At the ωB97M-V/C-PCM//B3LYP-D4 level, aqueous In-Sb scission with HCl as the etching species (In(OH)2(H2O)-SbH2 cluster for InSb) (via initial addition of the incoming ligand to the metal, 1 M etchant as a preformed complex, 3 added explicit waters) (remark: this method missed its lab check; includes the metal's uptake of water; the metal may hold too few waters) shows a ΔG of the second intermediate vs. separated reactants (bond intact, new ligand other than H2O on the metal, 25 °C) of -12.2 kJ mol⁻¹.
According to ωB97M-V/C-PCM//B3LYP-D4, aqueous Si–N cleavage of the Si(NH2)(OH)2-NH2 cluster model of SiN_x with water as the reactant and H3PO4 as the promoter (associative pathway, 3 additional explicit waters, etchant concentration 1 mol/L) (remark: this method missed its lab check) has a G_rel of intermediate 2 (adduct, 25 °C, reference: reactants at infinite separation) of -6.5 kJ mol⁻¹ and a Gibbs free energy of TS2 (2 H transfers) relative to the separated reactants at 25 °C of -8.1 kJ mol⁻¹.